DFT results

## CoBa$_{2}$B$_{2}$O$_{6}$ in R-3m
r²SCAN results
ΔH$_{f}$: -2.64 eV per atom